{"compound": "C34H20F4O2", "space_group": "#2", "system": "at p = 3 GPa", "method": "mBEEF", "remark": "doubtful", "hole mass (harmonic mean over directions) [m_e]": 1.429}
{"compound": "RbYBiH", "space_group": "#160", "system": "fixed RbInBiH cell", "method": "TASK", "remark": "doubtful", "hole mass (harmonic mean over directions) [m_e]": 1.587}
{"compound": "CaB4O7", "space_group": "#63", "method": "mBJ", "hole mass (harmonic mean over directions) [m_e]": 3.402}
{"compound": "orthorhombic tridymite (SiO2)", "space_group": "#20", "system": "-1% uniaxial deformation along [100]", "method": "hybrid DFT (HSE06)", "remark": "doubtful", "hole mass (harmonic mean over directions) [m_e]": 2.426}
{"compound": "LiAg2TaSe4", "space_group": "P-42m", "method": "MS-B86bl", "remark": "doubtful", "hole mass (harmonic mean over directions) [m_e]": 0.715}
{"compound": "MoW3Te8", "space_group": "#44", "system": "under biaxial strain of +2% in the (010) plane", "method": "rev-vdW-DF2", "remark": "doubtful", "hole mass (harmonic mean over directions) [m_e]": 1.194}
{"compound": "KAg2PCl6", "space_group": "#146", "system": "under biaxial strain of +1% in the (0001) plane", "method": "hybrid DFT (HSE06)", "remark": "doubtful", "hole mass (harmonic mean over directions) [m_e]": 2.100}
{"compound": "AtIBr2", "space_group": "#36", "system": "at p = 2 GPa", "method": "HSE06+D3(BJ)", "remark": "doubtful", "hole mass (harmonic mean over directions) [m_e]": 1.148}
{"compound": "KAuTeSe2", "space_group": "#15", "method": "DFT (PBEsol)", "hole mass (harmonic mean over directions) [m_e]": 0.452, "shear modulus (Hill average) [GPa]": 7.95, "Young's modulus (Hill average) [GPa]": 21.16, "Poisson's ratio (Hill average)": 0.331, "longitudinal speed of sound in a polycrystal [km/s]": 2.285}
{"compound": "CdInGaGeN4", "space_group": "#82", "system": "-3% strain along the [100] axis, no transverse cell relaxation", "method": "DFT (PBEsol)", "hole mass (harmonic mean over directions) [m_e]": 0.256, "energy relative to the unstrained cell [meV/atom]": 8.947, "uniaxial stress, positive in tension [GPa]": -7.121}
{"compound": "Mg8SeTe7", "space_group": "#25", "system": "+4.5% strain along the [010] axis, no transverse cell relaxation", "method": "DFT (PBEsol)", "hole mass (harmonic mean over directions) [m_e]": 0.425, "energy relative to the unstrained cell [meV/atom]": 11.15, "uniaxial stress, positive in tension [GPa]": 2.391}
{"compound": "Al4Se3S", "space_group": "P3m1", "method": "r2SCAN+rVV10", "hole mass (harmonic mean over directions) [m_e]": 0.535}
{"compound": "Ag2CuF4", "space_group": "#64", "method": "DFT (r2SCAN)", "hole mass (harmonic mean over directions) [m_e]": 1.740, "largest spin moment on one atom [μB]": 0.715}
{"compound": "RbMgAgTe2", "space_group": "#119", "method": "PBEsol+D3(BJ)", "remark": "doubtful", "hole mass (harmonic mean over directions) [m_e]": 0.837}
{"compound": "Cd4Be3S6Se", "space_group": "R3m", "method": "DFT (r2SCAN)", "hole mass (harmonic mean over directions) [m_e]": 0.590}
{"compound": "La2OSeF2", "space_group": "#166", "system": "at p = 8 GPa", "method": "DFT (r2SCAN)", "hole mass (harmonic mean over directions) [m_e]": 1.242}
{"compound": "BaHfAsPO8", "space_group": "#8", "method": "DFT (PBEsol)", "remark": "doubtful", "hole mass (harmonic mean over directions) [m_e]": 3.876}
{"compound": "KVBr6", "space_group": "#216", "method": "TASK", "remark": "doubtful", "hole mass (harmonic mean over directions) [m_e]": 1.520}
{"compound": "Hg3HfSe2Br6", "space_group": "#14", "system": "under +1.12% shear between [100] and [010]", "method": "DFT (r2SCAN)", "hole mass (harmonic mean over directions) [m_e]": 1.673, "energy relative to the unstrained cell [meV/atom]": 0.158, "shear stress [GPa]": 0.142}
{"compound": "Mg2HgZn2Se5", "space_group": "#119", "method": "r2SCAN-L", "hole mass (harmonic mean over directions) [m_e]": 0.415}
{"compound": "C3H9Br2ITe", "space_group": "#15", "method": "DFT (r2SCAN)", "remark": "doubtful", "hole mass (harmonic mean over directions) [m_e]": 8.441}
{"compound": "Sn2ZrPbO6", "space_group": "P4mm", "system": "at 7.5 GPa", "method": "hybrid DFT (HSE06)", "remark": "doubtful", "hole mass (harmonic mean over directions) [m_e]": 0.670}
{"compound": "C24H28N2O4", "space_group": "#15", "system": "at p = 1 GPa", "method": "rVV10", "hole mass (harmonic mean over directions) [m_e]": 3.158}
{"compound": "C4H8N10O8", "space_group": "P-1", "system": "+1.5% biaxial strain in the (001) plane", "method": "HSE06+D3(BJ)", "remark": "doubtful", "hole mass (harmonic mean over directions) [m_e]": 6.150}
{"compound": "Sr3HfMn2O9", "space_group": "#164", "method": "rSCAN", "hole mass (harmonic mean over directions) [m_e]": 1.300, "largest spin moment on one atom [μB]": 2.721}
{"compound": "KAgZn2F6", "space_group": "P4/mmm", "method": "DFT (r2SCAN)", "remark": "doubtful", "hole mass (harmonic mean over directions) [m_e]": 1.216}
{"compound": "Na2AuCoO4", "space_group": "Pm", "system": "-2% biaxial strain in the (100) plane", "method": "DFT (PBEsol)", "remark": "doubtful", "hole mass (harmonic mean over directions) [m_e]": 4.024}
{"compound": "BeZrIrAl", "space_group": "#216", "method": "mTASK", "hole mass (harmonic mean over directions) [m_e]": 0.450}
{"compound": "LiLa2NbO6", "space_group": "#146", "method": "DFT (PBEsol)", "hole mass (harmonic mean over directions) [m_e]": 1.435}
{"compound": "C8H10", "space_group": "#14", "system": "at p = 4 GPa", "method": "r2SCAN+D3(BJ)", "remark": "doubtful", "hole mass (harmonic mean over directions) [m_e]": 3.306}
{"compound": "BeGa2Te4", "space_group": "#82", "system": "under biaxial strain of +2% in the (001) plane", "method": "DFT-LDA", "remark": "doubtful: the result may have an error that comes from the set-up or the analysis", "hole mass (harmonic mean over directions) [m_e]": 0.256}
{"compound": "CaTiP2O8", "space_group": "#12", "method": "DFT (r2SCAN)", "remark": "doubtful", "hole mass (harmonic mean over directions) [m_e]": 3.517}